Calculated properties

With HSE06, we obtain for the neutral V$_{\mathrm{O}}$ defect (site 1 of 4) in Gd$_{3}$BiO$_{7}$ [Cmcm, no. 63] (44-atom host supercell, chemical potentials taken from the elemental phases) (remark: doubtful: it includes the strain energy of another functional's geometry) an energy of formation of 2.0 eV.

With rVV10, we obtain for the neutral Te$_{\mathrm{i}}$ defect in ordered Hf$_{0.25}$Zr$_{0.75}$Se$_{1.5}$Te$_{0.5}$ [P3m1, no. 156] (36-atom host supercell, chemical potentials taken from the elemental phases) an energy of formation of 2.2 eV.

Calculations on the neutral Al$_{\mathrm{Zn}}$ defect in ordered ZnIn$_{0.5}$Al$_{1.5}$O$_{4}$ [R$\bar{3}$m, no. 166] (28-atom host supercell, chemical potentials taken from the elemental phases) with HSE06 (remark: doubtful: it includes the strain energy of another functional's geometry) yield an energy of formation of -0.5 eV.

Calculations on the neutral Pd$_{\mathrm{Au}}$ defect in Sc$_{4}$PdAu$_{2}$Ga [R$\bar{3}$m, no. 166] (32-atom host supercell, chemical potentials taken from the elemental phases) with r2SCAN+SOC (remark: doubtful: it includes the strain energy of another functional's geometry) yield an energy of formation of -0.1 eV.

Calculations on the neutral P$_{\mathrm{i}}$ defect in Ga$_{3}$BP$_{4}$ [Amm2, no. 38] (32-atom host supercell, chemical potentials taken from the elemental phases) with HSE06 (remark: doubtful: it includes the strain energy of another functional's geometry) yield an energy of formation of 1.1 eV.

Calculations on the neutral Sn$_{\mathrm{i}}$ defect in Mg$_{14}$NiSn [Amm2, no. 38] (32-atom host supercell, chemical potentials taken from the elemental phases) with PET-OMat-S (machine-learned potential) (remark: doubtful: a label or description may not fit the structure that was computed) yield an energy of formation of 0.0 eV.

With r²SCAN, we obtain for the neutral V$_{\mathrm{Pd}}$ defect in Zr$_{2}$Nb$_{2}$Pd [I4/mmm, no. 139] (25-atom host supercell, chemical potentials taken from the elemental phases) an energy of formation of 2.5 eV.

Calculations on the neutral V$_{\mathrm{Y}}$ defect in ordered YZn$_{2}$Ga$_{0.5}$Al$_{1.5}$ [P$\bar{4}$m2, no. 115] (30-atom host supercell, chemical potentials taken from the elemental phases) with PBEsol yield an energy of formation of 3.9 eV.

With HSE06, we obtain for the neutral V$_{\mathrm{Ga}}$ defect in In$_{9}$Ga$_{2}$Sn [Pmmm, no. 47] (24-atom host supercell, chemical potentials taken from the elemental phases) (remark: doubtful: it includes the strain energy of another functional's geometry) an energy of formation of 0.1 eV.

Calculations on a neutral O vacancy (site 1 of 2) in Nb3WO6 [P1] (30-atom cell, from the pure elements) with PBEsol (remark: doubtful: it relaxed to a cell whose proportions differ from the given one's by over 8%) yield an energy of formation of 5.2 eV.

Calculations on the neutral V$_{\mathrm{Zn}}$ defect (4-fold site) in ordered Mg$_{0.5}$Zn$_{1.5}$SiO$_{4}$ [Imm2, no. 44] (28-atom host supercell, chemical potentials taken from the elemental phases) with SevenNet-0 (machine-learned potential) yield an energy of formation of 4.3 eV.

With MACE-MPA-0 (machine-learned potential), we obtain for a neutral Zn-on-Nb antisite in Nb2Pd9Zn [P4/mmm] (24-atom cell, from the pure elements) an energy of formation of -0.2 eV.

With r²SCAN, we obtain for the neutral V$_{\mathrm{O}}$ defect in CaAlAsO [P6$_{3}$mc, no. 186] (32-atom host supercell, chemical potentials taken from the elemental phases) an energy of formation of 6.0 eV.

With HSE06, we obtain for the neutral Ge$_{\mathrm{Au}}$ defect (next to 10 Au and 2 Ge) in Au$_{8}$Ge [I4/mmm, no. 139] (Ge-rich limit, 27-atom supercell) (remark: doubtful: it includes the strain energy of another functional's geometry) an energy of formation of 0.5 eV.

With HSE06, we obtain for the neutral V$_{\mathrm{Cu}}$ defect in La$_{2}$Au$_{3}$Cu [Pmm2, no. 25] (24-atom host supercell, chemical potentials taken from the elemental phases) (remark: doubtful: it includes the strain energy of another functional's geometry) an energy of formation of 0.5 eV.

Calculations on the neutral V$_{\mathrm{Pt}}$ defect in Co$_{2}$PtNi [I4/mmm, no. 139] (36-atom host supercell, chemical potentials taken from the elemental phases) with r²SCAN yield an energy of formation of 2.5 eV.

With LDA, we obtain for the neutral V$_{\mathrm{Ta}}$ defect in ScTaAl$_{4}$ [F$\bar{4}$3m, no. 216] (24-atom host supercell, chemical potentials taken from the elemental phases) (remark: doubtful: it includes the strain energy of another functional's geometry) an energy of formation of 1.6 eV.

Calculations on the neutral V$_{\mathrm{O}}$ defect (site 2 of 3) in MgY$_{2}$ZrO$_{6}$ [P2$_{1}$/c, no. 14] (40-atom host supercell, chemical potentials taken from the elemental phases) with PBEsol yield an energy of formation of 6.5 eV.

Calculations on the neutral V$_{\mathrm{Ga}}$ defect (site 3 of 3) in MnCo$_{3}$Ga$_{2}$ [P$\bar{3}$m1, no. 164] (36-atom host supercell, chemical potentials taken from the elemental phases) with PBEsol yield an energy of formation of 3.1 eV.

Calculations on a neutral B interstitial in Ca3Mg2Ag [C2/m] (36-atom cell, from the pure elements) with LDA (remark: doubtful: it includes the strain energy of another functional's geometry) yield an energy of formation of 1.6 eV.

With LDA, we obtain for the neutral Te$_{\mathrm{i}}$ defect in SrPbTeO$_{6}$ [P312, no. 149] (27-atom host supercell, chemical potentials taken from the elemental phases) (remark: doubtful: it includes the strain energy of another functional's geometry) an energy of formation of 1.6 eV.

With r2SCAN+rVV10, we obtain for a neutral Pt vacancy in Rh3PtGa2 [P2/m] (24-atom cell, from the pure elements) (remark: doubtful: it includes the strain energy of another functional's geometry) an energy of formation of 1.9 eV.

With r²SCAN, we obtain for the neutral Li$_{\mathrm{i}}$ defect in elpasolite-type K$_{2}$LiFeF$_{6}$ [Fm$\bar{3}$m, no. 225] (30-atom host supercell, chemical potentials taken from the elemental phases) an energy of formation of -1.0 eV.

With PBEsol, we obtain for the neutral V$_{\mathrm{N}}$ defect in Ti$_{6}$CN$_{2}$O$_{3}$ [P$\bar{1}$, no. 2] (36-atom host supercell, chemical potentials taken from the elemental phases) (remark: doubtful: it relaxed to a cell whose proportions differ from the given one's by over 8%) an energy of formation of 4.0 eV.

Calculations on a neutral Ag-on-Mg antisite in Mg3Y3AuAgCu [P3] (27-atom cell, from the pure elements) with LDA (remark: doubtful: it includes the strain energy of another functional's geometry) yield an energy of formation of 0.1 eV.

Calculations on the neutral H$_{\mathrm{i}}$ defect in Ca$_{2}$Ir$_{4}$ZnGa$_{3}$ [P$\bar{4}$m2, no. 115] (40-atom host supercell, chemical potentials taken from the elemental phases) with vdW-DF-cx (remark: doubtful: it includes the strain energy of another functional's geometry) yield an energy of formation of -0.3 eV.

With mBEEF, we obtain for a neutral Ru vacancy (site 1 of 4) in Nb2Ru7Al5 [P2/m] (28-atom cell, from the pure elements) (remark: doubtful: it includes the strain energy of another functional's geometry) an energy of formation of 2.3 eV.

Calculations on the neutral V$_{\mathrm{Te}}$ defect (next to 3 Sb) in ScSbSeTe$_{2}$ [C2/m, no. 12] (30-atom host supercell, chemical potentials taken from the elemental phases) with rev-vdW-DF2 (remark: doubtful: it includes the strain energy of another functional's geometry) yield an energy of formation of 1.3 eV.

Calculations on the neutral Sr$_{\mathrm{Pt}}$ defect in Sr$_{6}$IrPt [P$\bar{3}$1c, no. 163] (32-atom host supercell, chemical potentials taken from the elemental phases) with MACE-MPA-0 (machine-learned potential) yield an energy of formation of 3.1 eV.

With r2SCAN+rVV10, we obtain for the neutral V$_{\mathrm{C}}$ defect (site 3 of 5) in Ti$_{2}$Zr$_{2}$MoC$_{5}$ [R3m, no. 160] (40-atom host supercell, chemical potentials taken from the elemental phases) an energy of formation of 1.4 eV.

Calculations on the neutral V$_{\mathrm{Hf}}$ defect (next to 12 Fe, 3 Hf and 1 Ta) in Hf$_{2}$ZrTaFe$_{8}$ [P3m1, no. 156] (36-atom host supercell, chemical potentials taken from the elemental phases) with r2SCAN+rVV10 yield an energy of formation of 4.1 eV.

Calculations on a neutral W vacancy in WTiC2 [Pmm2] (32-atom cell, from the pure elements) with r²SCAN yield an energy of formation of 4.2 eV.